Compound; Space group; Case; Functional; Remark; Result
Mg4RhNi(110) slab; P4/mmm; 6.6 Å thick; GGA-PBEsol; -; work function 4.0 eV
NbW2Mo8; C2/m; -; SevenNet-0 (machine-learned potential); -; volume 16 Å³ per atom
GeSiC3; Cm; neutral Ge vacancy (site 1 of 2), 50-atom cell; r²SCAN; -; density of states within about 0.4 eV of the Fermi level 0.112 states/eV per atom
Sr2AgGa(110) slab; P4/mmm; 10.8 Å thick; GGA-PBEsol; -; surface energy 0.5 J/m²
Ta5Mo4Ni; P4/mmm; -; vdW-DF2; doubtful: it includes the strain energy of another functional's geometry; formation energy -0.1 eV per atom
CoPd2Al3; P4/mmm; -; HSE; doubtful: it includes the strain energy of another functional's geometry; formation energy -0.9 eV per atom
PrSn3; -; (111) film, about 8 Å thick, with In for the outermost Sn; GGA-PBEsol; -; "mean distance to the nearest neighbour 3.174 Å; height between the outermost atoms 5.492 Å; distance from a replaced site to the nearest atom of the rest of the film 3.294 Å"
Ta2NbB6; P-31m; tantalum-site lead, 1-in-6 replacement; HSE; -; density of states within about 0.4 eV of the Fermi level 0.282 states/eV per atom
HfZr2Ti5N4; Pmm2; -; OFR2; -; density of states within about 0.4 eV of the Fermi level 0.516 states/eV per atom
Pb2CdSnTe4; R3m; neutral lead antisite on the tellurium site (next to 3 Pb and 3 Sn), 32-atom supercell, elemental reference states; GGA-PBEsol; -; formation energy 1.6 eV
ThSi2-type yttrium disilicide; I4_1/amd; yttrium-site strontium, 1-in-10 replacement; HSE12s; -; density of states within about 0.4 eV of the Fermi level 0.368 states/eV per atom
Cd4S3Te; Cm; -; PET-OMAD-S+D3(BJ) (machine-learned potential); -; elastic Debye temperature 165.5 K
Y4NbN5; I4; (110) surface, 15.8 Å film; MS-PBEl; doubtful: it includes the strain energy of another functional's geometry; surface energy 1.6 J/m²
Ge2SnSiO8; Imm2; -; DFT-LDA; doubtful: it includes the strain energy of another functional's geometry; formation energy -2.2 eV per atom
MgGa6Al; P4/mmm; -; PET-MAD-S 1.6 (machine-learned potential); -; bulk modulus 51 GPa
TiV6Mo5(010) slab; Cmmm; 6.5 Å thick; r2SCAN+SOC; -; surface energy 2.9 J/m²
HfZr4Zn(110) slab; P4/mmm; 4.4 Å thick; HSE; -; work function 4.0 eV
Ca2GeP2; Cmc2_1; -; r²SCAN; -; formation energy -0.9 eV per atom
InGaAl2N4; Pm; neutral nitrogen-site vacancy (site 1 of 8), 32-atom supercell, elemental reference states; r2SCAN+D4; doubtful: it includes the strain energy of another functional's geometry; formation energy 5.1 eV
BaMnN3; -; film with its surfaces parallel to the (100) planes, ~8 Å thick, indexed on the ordered crystal's axes; GGA-PBEsol; -; "lattice constant a 5.583 Å; lattice constant b 12.28 Å; mean distance to the nearest neighbour 1.740 Å; height between the outermost atoms 6.801 Å"
LaYO2Te; I4mm; -; r²SCAN; -; volume 21 Å³ per atom
Ti2Se; C2/m; (100) surface, 13.7 Å film; SevenNet-0 (machine-learned potential); -; surface energy 0.8 J/m²
Na2ZrTeO6; R-3; -; HSE; -; "lattice constant a 5.513 Å; lattice constant c 13.61 Å; density 5.016 g/cm³; mean distance to the nearest neighbour 2.018 Å; shortest distance between two atoms 1.905 Å"
Ti3Ru4Al; Fmmm; -; HISS; -; density of states within about 0.4 eV of the Fermi level 0.311 states/eV per atom
YAgS2; P2_12_12_1; -; MACE-MPA-0 (machine-learned potential); -; formation energy -1.3 eV per atom
Mg3MnO4; Pmmm; F substituting for O (site 1 of 3), 1 in 16; r²SCAN; -; substitution energy 2.7 eV
NbCuTe2(010) slab; P2_1/m; 7.5 Å thick; GGA-PBEsol; -; surface energy 0.7 J/m²
MgTiPd2; Cmmm; -; r2SCAN-L; -; volume 16 Å³ per atom
La4N2SSe2; C2/m; -; PET-OMat-S (machine-learned potential); -; lowest optical phonon at the zone centre (negative if imaginary) 70.88 cm⁻¹
Sn3InGe11C3; P1; far pair; HSE03; doubtful: it includes the strain energy of another functional's geometry; interaction energy of the pair (negative for attraction) -1.131 eV
TaSn2S2Se4; C2/m; sheet, 2 layers; rev-vdW-DF2; -; work function 5.6 eV
Pt2GeBi(010) slab; Pbcm; 7.3 Å thick; GGA-PBEsol; -; density of states within about 0.2 eV of the Fermi level 0.362 states/eV per atom